{"formula": "gaseous PtI3", "case": "name: platinum triiodide", "xc": "ωB97M-V without VV10//ωB97X-D3(BJ)", "remark": "not checked against measurements", "electronic contribution to the mean static polarizability [Å^3]": 25.2}
{"formula": "gaseous RuO2H2", "case": "name: dihydridodioxoruthenium", "xc": "ωB97M-V without VV10//ωB97X-D3(BJ)", "remark": "not checked against measurements", "electronic contribution to the mean static polarizability [Å^3]": 6.53}
{"formula": "gaseous Co(OMe)2", "case": "name: dimethoxocobalt", "xc": "ωB97M-V without VV10//ωB97X-D3(BJ)", "remark": "not checked against measurements", "electronic contribution to the mean static polarizability [Å^3]": 9.93}
{"formula": "gaseous GeCl2(NH3)", "case": "name: amminedichlorogermanium", "xc": "ωB97M-V without VV10//ωB97X-D3(BJ)", "remark": "not checked against measurements", "electronic contribution to the mean static polarizability [Å^3]": 11.3}
{"formula": "gaseous MoH4", "case": "name: molybdenum tetrahydride", "xc": "ωB97M-V without VV10//ωB97X-D3(BJ)", "remark": "not checked against measurements", "electronic contribution to the mean static polarizability [Å^3]": 7.34}
{"formula": "gaseous TiCl4(NCMe)", "case": "name: (acetonitrile)tetrachlorotitanium", "xc": "ωB97M-V without VV10//ωB97X-D3(BJ)", "remark": "not checked against measurements", "electronic contribution to the mean static polarizability [Å^3]": 19.0}
{"formula": "gaseous ZrH3", "case": "name: zirconium trihydride", "xc": "ωB97M-V without VV10//ωB97X-D3(BJ)", "remark": "not checked against measurements", "electronic contribution to the mean static polarizability [Å^3]": 9.11}
{"formula": "gaseous WCl5(SMe2)", "case": "name: pentachloro(dimethyl sulfide)tungsten", "xc": "ωB97M-V without VV10//ωB97X-D3(BJ)", "remark": "not checked against measurements", "electronic contribution to the mean static polarizability [Å^3]": 25.0}
{"formula": "gaseous NiBr", "case": "name: nickel monobromide", "xc": "ωB97M-V without VV10//ωB97X-D3(BJ)", "remark": "not checked against measurements", "electronic contribution to the mean static polarizability [Å^3]": 7.50}
{"formula": "gaseous HfCp2H2", "case": "name: bis(cyclopentadienyl)dihydridohafnium", "xc": "ωB97M-V without VV10//ωB97X-D3(BJ)", "remark": "not checked against measurements", "electronic contribution to the mean static polarizability [Å^3]": 21.1}
{"formula": "gaseous GeF4(SMe2)", "case": "name: (dimethyl sulfide)tetrafluorogermanium", "xc": "ωB97M-V without VV10//ωB97X-D3(BJ)", "remark": "not checked against measurements", "electronic contribution to the mean static polarizability [Å^3]": 11.3}
{"formula": "gaseous HCl", "case": "name: hydrogen chloride", "xc": "ωB97M-V without VV10//ωB97X-D3(BJ)", "remark": "not checked against measurements", "electronic contribution to the mean static polarizability [Å^3]": 2.62}
{"formula": "gaseous BHBr", "case": "name: bromohydridoboron", "xc": "ωB97M-V without VV10//ωB97X-D3(BJ)", "remark": "not checked against measurements", "electronic contribution to the mean static polarizability [Å^3]": 5.89}
{"formula": "gaseous PH2(OH)", "case": "name: hydroxyphosphine", "xc": "ωB97M-V without VV10//ωB97X-D3(BJ)", "remark": "not checked against measurements", "electronic contribution to the mean static polarizability [Å^3]": 4.96}
{"formula": "gaseous GeCl3Br", "case": "name: bromotrichlorogermane", "xc": "ωB97M-V without VV10//ωB97X-D3(BJ)", "remark": "not checked against measurements", "electronic contribution to the mean static polarizability [Å^3]": 13.7}
{"formula": "gaseous SnCl3(NC4H8)", "case": "name: trichloro(pyrrolidino)tin", "xc": "ωB97M-V without VV10//ωB97X-D3(BJ)", "remark": "not checked against measurements", "electronic contribution to the mean static polarizability [Å^3]": 19.8}
{"formula": "gaseous Ru(OH)3", "case": "name: trihydroxoruthenium", "xc": "ωB97M-V without VV10//ωB97X-D3(BJ)", "remark": "not checked against measurements", "electronic contribution to the mean static polarizability [Å^3]": 7.71}
{"formula": "gaseous SnH3(vinyl)", "case": "name: trihydrido(vinyl)tin", "xc": "ωB97M-V without VV10//ωB97X-D3(BJ)", "remark": "not checked against measurements", "electronic contribution to the mean static polarizability [Å^3]": 9.99}
{"formula": "gaseous Ru(chd)", "case": "name: (1,3-cyclohexadiene)ruthenium", "xc": "ωB97M-V without VV10//ωB97X-D3(BJ)", "remark": "not checked against measurements", "electronic contribution to the mean static polarizability [Å^3]": 14.8}
{"formula": "gaseous SiCl2(NHMe2)", "case": "name: dichloro(dimethylamine)silicon", "xc": "ωB97M-V without VV10//ωB97X-D3(BJ)", "remark": "not checked against measurements", "electronic contribution to the mean static polarizability [Å^3]": 14.4}
{"formula": "gaseous SbH2(SH)", "case": "name: dihydrido(sulfanyl)antimony", "xc": "ωB97M-V without VV10//ωB97X-D3(BJ)", "remark": "not checked against measurements", "electronic contribution to the mean static polarizability [Å^3]": 10.0}
{"formula": "gaseous Ga(iPr)", "case": "name: isopropylgallium", "xc": "ωB97M-V without VV10//ωB97X-D3(BJ)", "remark": "not checked against measurements", "electronic contribution to the mean static polarizability [Å^3]": 11.8}
{"formula": "gaseous MoCpMe(CO)3", "case": "name: tricarbonyl(cyclopentadienyl)(methyl)molybdenum", "xc": "ωB97M-V without VV10//ωB97X-D3(BJ)", "remark": "not checked against measurements", "electronic contribution to the mean static polarizability [Å^3]": 22.3}
{"formula": "gaseous AlH2(NHtBu)", "case": "name: (tert-butylamido)dihydridoaluminium", "xc": "ωB97M-V without VV10//ωB97X-D3(BJ)", "remark": "not checked against measurements", "electronic contribution to the mean static polarizability [Å^3]": 13.2}
{"formula": "gaseous BBr3(CO)", "case": "name: tribromo(carbonyl)boron", "xc": "ωB97M-V without VV10//ωB97X-D3(BJ)", "remark": "not checked against measurements", "electronic contribution to the mean static polarizability [Å^3]": 14.0}
{"formula": "gaseous RuCpH(CO)2", "case": "name: dicarbonyl(cyclopentadienyl)hydridoruthenium", "xc": "ωB97M-V without VV10//ωB97X-D3(BJ)", "remark": "not checked against measurements", "electronic contribution to the mean static polarizability [Å^3]": 17.1}
{"formula": "gaseous Ti(NMe2)4", "case": "name: tetrakis(dimethylamido)titanium (TDMAT)", "xc": "ωB97M-V without VV10//ωB97X-D3(BJ)", "remark": "not checked against measurements", "electronic contribution to the mean static polarizability [Å^3]": 27.4}
{"formula": "gaseous SnCl2(NMe3)", "case": "name: dichloro(trimethylamine)tin", "xc": "ωB97M-V without VV10//ωB97X-D3(BJ)", "remark": "not checked against measurements", "electronic contribution to the mean static polarizability [Å^3]": 17.7}
{"formula": "gaseous ScHEt2", "case": "name: diethylhydridoscandium", "xc": "ωB97M-V without VV10//ωB97X-D3(BJ)", "remark": "not checked against measurements", "electronic contribution to the mean static polarizability [Å^3]": 13.8}
{"formula": "gaseous SnMe3(NEt2)", "case": "name: (diethylamido)trimethyltin", "xc": "ωB97M-V without VV10//ωB97X-D3(BJ)", "remark": "not checked against measurements", "electronic contribution to the mean static polarizability [Å^3]": 20.2}
{"formula": "gaseous MoCpCl", "case": "name: chloro(cyclopentadienyl)molybdenum", "xc": "ωB97M-V without VV10//ωB97X-D3(BJ)", "remark": "not checked against measurements", "electronic contribution to the mean static polarizability [Å^3]": 15.3}
{"formula": "gaseous Mo(NtBu)Me2", "case": "name: (tert-butylimido)dimethylmolybdenum", "xc": "ωB97M-V without VV10//ωB97X-D3(BJ)", "remark": "not checked against measurements", "electronic contribution to the mean static polarizability [Å^3]": 20.2}